clean Ru(0001) surface, surface Ru atom (bonded to 9 Ru, and to Cl of the adsorbate; level with the adsorbate-free surface's top heavy atom; one of 4 alike) beside intact adsorbed MoCl5, at a coverage of 0.99/nm² / RPBE ΔSCF on r2SCAN+rVV10 geometries (remark: its lab check passed, but had no case like this) / Fermi-referenced Ru 3d5/2 XPS binding energy calibrated to a single measured peak 279.68 eV / Ru 3d5/2 core-level shift with respect to the substrate line -0.31 eV